r2SCAN with HSE06 band edges run on La2ZnPtO6 [P21/c], N on O's site, site 4e at 0.26 0.7 0.05 finished: emission width at 300 K (electron capture at charge 0) = 0.50 eV
r2SCAN+rVV10 run on Sb4O5F2 [P21/c] finished: exfoliation energy = 23.0 meV/Å², exfoliation energy = 71 meV/atom, layer ionisation energy = 6.72 eV
r2SCAN with HSE06 band edges run on La3SbO3 [C2/m], O-on-Sb antisite defect finished: transition level above valence band (+1/0) = 0.44 eV, transition level below conduction band (+1/0) = 0.86 eV
DFT (r2SCAN) run on Sr2Pd3CuSn4 [P-4m2], (001) surface plane, a half-occupied layer of Sr termination above Pd finished: work function = 2.37 eV
DFT (r2SCAN) run on Al2.533Sb1.467C3 [R-3m], random alloy (remark: The cell didn't keep the structure that is given, since its atoms moved up to 1.2 Å from their sites, so its values are those of a distorted form) finished: formation energy = 0.44 eV per atom
r2SCAN+U run on beta-nickel oxalate, (001) surface plane, O termination above O and C, from the bulk band edges finished: electron affinity = 4.22 eV
DFT (r2SCAN) run on DyBi2O4Br [P4/mmm], (102) surface plane, O termination above O and Bi, from the bulk band edges (remark: 4f levels left out) finished: electron affinity = 4.15 eV
r2SCAN with HSE06 band edges run on wurtzite boron phosphide [P63mc], missing P atom finished: unpaired electrons (charge +1) = 0.00, unpaired electrons (charge -1) = 0.00, unpaired electrons (charge -2) = 1
DFT (r2SCAN) run on Bi7O5F11 [C2], neutral missing F atom, F-rich chemical potential, lattice site 4c, frac. coords. [0.18, 0.24, 0.98] finished: formation energy = 4.95 eV
hybrid DFT (HSE06) run on Ba4TiSb4 [P42/nmc], Sb interstitial (remark: further charges may be stable) finished: transition level above valence band (+3/+1) = 0.07 eV, transition level below conduction band (+3/+1) = 1.01 eV, transition level above valence band (+1/0) = 0.57 eV, transition level below conduction band (+1/0) = 0.52 eV, transition level above valence band (0/-1) = 0.89 eV, transition level below conduction band (0/-1) = 0.19 eV
r2SCAN with HSE06 band edges run on o-hafnium oxide [Pca21], As interstitial, at the chemical potential limit most favorable to the defect finished: formation energy with Fermi level in mid gap = 7.03 eV
hybrid DFT (HSE06) run on MgBeS2 [I-42d], N-for-S substitution finished: transition level above valence band (+2/+1) = 0.09 eV, transition level below conduction band (+2/+1) = 4.09 eV, transition level above valence band (+1/-1) = 1.01 eV, transition level below conduction band (+1/-1) = 3.17 eV
r2SCAN with HSE06 band edges run on Mg6Se5S [C2/m], Li-for-Mg substitution, Wyckoff position 8j (0.24, 0.34, 0.75) (remark: further charges may be stable) finished: transition level above valence band (0/-1) = 0.13 eV, transition level below conduction band (0/-1) = 2.65 eV
DD-RSH-CAM run on Sr3CaHf4O12 [Pm], N-for-O substitution, Wyckoff site 2c, atomic coordinates 0.71, 0.29, 0.69 (remark: further charges may be stable) finished: transition level above valence band (+3/+2) = 2.38 eV, transition level below conduction band (+3/+2) = 4.92 eV, transition level above valence band (+2/0) = 2.75 eV, transition level below conduction band (+2/0) = 4.55 eV, transition level above valence band (0/-1) = 3.30 eV, transition level below conduction band (0/-1) = 4.00 eV
r2SCAN+rVV10 run on Ca8Sb5Te [I-4], (110) surface, ending in half a plane of Te over Ca finished: mean surface energy = 0.88 J/m², mean tensile surface stress averaged over directions = -0.1 N/m
hybrid DFT (HSE06) run on orthorhombic yttrium molybdate [Pbcn], (011) surface plane, 2 O (out of 3 O) termination above Mo (out of MoO), O (out of MoO), O, O, O, O, O (out of 3 O), O, Y2Mo2, 6 O, Y2Mo2, O, 3 O, O, O, O, O, MoO, MoO, O, O, O, O, 3 O and O, from the bulk band edges finished: ionization energy = 9.30 eV
hybrid DFT (HSE06) run on Ag2GaBSe4 [I-4], Ga on Ag's site, site 2a at 0 0 0 (remark: further charges may be stable) finished: transition level above valence band (+2/+1) = 1.10 eV, transition level below conduction band (+2/+1) = 0.83 eV, transition level above valence band (+1/0) = 1.19 eV, transition level below conduction band (+1/0) = 0.74 eV
r2SCAN with HSE06 band edges run on KScO2 [R-3m], N-for-O substitution finished: zero phonon line (electron capture at charge 0) = 3.21 eV, relaxation energy (electron capture at charge 0) = 1.10 eV, mean phonon energy (electron capture at charge 0) = 58 meV, lower bound on the Huang Rhys factor (electron capture at charge 0) = 19.1, classical barrier to nonradiative capture (electron capture at charge 0) = 1.01 eV, emission peak if radiative (electron capture at charge 0) = 2.11 eV
DFT (r2SCAN) run on A-site-ordered perovskite calcium copper ruthenate, (110) surface plane, a half-occupied layer of O termination above 2 O and O and, on the other side, a half-occupied layer of O termination above O finished: mean surface energy = 1.64 J/m², mean tensile surface stress averaged over directions = 1.7 N/m
r2SCAN with HSE06 band edges run on Al2Si2O7 [C2/c], Ti on Al's site finished: unpaired electrons (charge +1) = 0.00, unpaired electrons (charge 0) = 1, unpaired electrons (charge -2) = 1
r2SCAN+rVV10 with HSE06 band edges run on SnGeS3 [P21/c], F on S's site, site 4e at 0.05 0.68 0.92 finished: transition level above valence band (+1/-1) = 0.91 eV, transition level below conduction band (+1/-1) = 1.26 eV
DFT (r2SCAN) run on BiScV2O8 [P-3m1], (11-20) surface plane, 2 O termination above BiScV2O4 finished: outer atoms move out from slab middle (O) = -0.13 Å
r2SCAN with HSE06 band edges run on wurtzite zinc sulfide, missing Zn atom, at the chemical potential limit most favorable to the defect (remark: further charges may be stable) finished: formation energy with Fermi level at valence band top (charge +4) = 2.34 eV, formation energy with Fermi level at valence band top (charge +2) = 1.74 eV, formation energy with Fermi level at valence band top (charge 0) = 2.78 eV, formation energy with Fermi level at valence band top (charge -1) = 3.30 eV, formation energy with Fermi level at valence band top (charge -2) = 4.52 eV
r2SCAN+rVV10 with HSE06 band edges run on delta-germanium disulfide, As-for-Ge substitution finished: transition level above valence band (+1/0) = 1.71 eV, transition level below conduction band (+1/0) = 1.65 eV, transition level above valence band (0/-1) = 2.07 eV, transition level below conduction band (0/-1) = 1.28 eV